Computed values

At the r2SCANh level, ZnSiP₂ (Pna2₁, #33) (uniaxially strained by -1.5% along [100]) shows a theoretical smallest direct gap of 2.094 eV and a median energy of the optical transitions of 5.444 eV. In experiments on unstrained ZnSiP2 (chalcopyrite, I-42d), the smallest direct gap is 2.96 eV (298 K, at Gamma).

According to PET-OMat-S (machine-learned potential), TaMnPd₆ (P4/mmm, #123) has an energy of formation of -0.4 eV/atom.

According to DFT-PBEsol, In₇P₃As₃Sb (Imm2, #44) has a volume of 28 Å³/atom.

At the DFT (r2SCAN) level, Rh₃PtCu₃ (R3m, #160) shows a density of states within about 0.2 eV of the Fermi level of 1.281 states/eV per atom.

According to DFT (r2SCAN), BaCu₃O₄ (Cmmm, #65) (uniaxially strained by -2.25% along [100]) (remark: doubtful) has a largest spin moment on one atom of 0.518 μB.

According to DFT-PBEsol, CoNi₃S₄ (P-43m, #215) has a net moment of 0.2 μB/atom.

According to SevenNet-0 (machine-learned potential), Nb₃Pd (Pm-3n, #223) has a lowest optical phonon at the zone centre (negative if imaginary) of 87.77 cm⁻¹.

At the HLE16 level, ZnHgS2 (P21/m) (on the lattice of CdHgS2) shows a hole mass (harmonic mean over directions) of 0.734 m_e.

At the PBEsol+D3 level, KLiZnO2 (C2/m) (remark: doubtful: it includes the strain energy of another functional's geometry) shows an energy of formation of -1.8 eV/atom.

At the r2SCAN+D3(BJ) level, CuOCl (Pna2₁, #33) shows a lattice constant a of 10.95 Å, a lattice constant b of 6.674 Å, a density of 3.705 g/cm³ and a mean distance to the nearest neighbour of 1.930 Å.

At the DFT-PBEsol level, CaCu₂GeSe₄ (I-4, #82) shows a volume of 24 Å³/atom.

According to DFT-PBEsol, VNbCN (C2/m) (at 9 GPa) has a density of states within about 0.2 eV of the Fermi level of 0.389 states/eV per atom.

According to MACE-MPA-0 (machine-learned potential), La₂CoPtC (P4/mmm, #123) has an energy of formation of -0.6 eV/atom.

At the HSEsol level, KVBr₆ (F-43m, #216) shows a theoretical smallest direct gap of 1.255 eV and a median energy of the optical transitions of 2.441 eV.

At the DFT (LDA) level, Pt₄TiSSe₉ (P3m1, #156) (lattice parameters set to Hf₄TiSSe₉ values) (remark: doubtful: the gap is so narrow that the bands may be crossed or inverted) shows a theoretical smallest direct gap of 0.175 eV.

According to DFT-PBEsol, In₂AlAs₃ (P-3m1, #164) has a density of 6.317 g/cm³, a mean distance to the nearest neighbour of 2.726 Å, a lattice constant a of 3.899 Å, a lattice constant c of 9.610 Å and a mean distance from the As site to its 8 nearest neighbours of 2.996 Å.

At the r2SCAN+D3(BJ) level, Hf₂SnS₄Se₂ (P3m1, #156) (-0.75% (0001) biaxial strain) shows a theoretical band gap of 0.8 eV.

According to hybrid DFT (HSE06), ordered Mg₀.₂₅Zn₀.₇₅Po (P-43m, #215) has an elastic constant C44 of 21.58 GPa, a Poisson's ratio (Hill average) of 0.311, a longitudinal speed of sound in a polycrystal of 3.011 km/s, a transverse speed of sound in a polycrystal of 1.577 km/s and an elastic Debye temperature of 163.3 K.

According to rSCAN, rocksalt TaC (+1.6% (001) biaxial strain) has a density of states within about 0.2 eV of the Fermi level of 0.304 states/eV per atom, a mean Fermi velocity of 9.926 10⁵ m/s and a mean in-plane stress, positive in tension of 12.82 GPa.

According to DFT-PBEsol, LiAlHf2O6 (Pmm2) has an energy of formation of -3.0 eV/atom.

At the PET-MAD-S 1.6 (machine-learned potential) level, Be₂Hf (P6/mmm, #191) (+2.25% axial strain along [11-20] at fixed cross-section) (remark: without LO-TO splitting) shows a top optical phonon of 583 cm-1.

At the rev-vdW-DF2 level, WRu3 (Pm-3m) shows a density of states within about 0.2 eV of the Fermi level of 0.893 states/eV per atom and a mean Fermi velocity of 4.950 10⁵ m/s.

According to DFT (r2SCAN), ordered V₃As₀.₇₅P₀.₂₅ (Fm-3, #202) has a lattice constant a of 9.368 Å, a density of 7.004 g/cm³ and a mean distance to the nearest neighbour of 2.391 Å.

At the r2SCAN+D3(BJ) level, SrCaBi₄O₈ (Cm, #8) shows an energy of formation of -1.9 eV/atom.

At the r2SCANh level, Pb₅S₂SeTe₂ (I4mm, #107) (+2% (110) biaxial strain) shows a theoretical band gap of 1.3 eV.

At the DFT (r2SCAN) level, Rh2Co3 (Fmmm) (at 5 GPa) shows a net moment of 1.4 μB/atom.

At the PET-OMat-S (machine-learned potential) level, SrCaAu2Al2 (P-3m1) shows an energy of formation of -0.6 eV/atom.

According to MS2, GeI₂ (P6₃mc, #186) (lattice parameters set to GeAt₂ values) has a hole mass (harmonic mean over directions) of 1.686 m_e.

At the DFT-PBEsol level, Ba2SnGeO6 (P4/mmm) (+1.2% biaxial strain in the (001) plane) shows a lattice constant a of 4.086 Å, a lattice constant c of 7.949 Å, a density of 7.031 g/cm³, a mean distance to the nearest neighbour of 2.141 Å, a shortest distance from Ba to its first shell of neighbours of 2.789 Å and a longest distance from Ba to its first shell of neighbours of 2.913 Å.

At the hybrid DFT (HSE06) level, CsNaGeF₆ (P312, #149) shows a volume of 19 Å³/atom.

According to rVV10, C₆H₁₆B₂Cl₄N₂ (P-1, #2) (+1.5% (001) biaxial strain) has a mean electron mass of 1.06 m_e.

At the DFT-PBEsol level, 3C-SiC (F-43m) shows a static permittivity of 10. Experimentally, it has a static permittivity of 9.7 (3C, 298 K).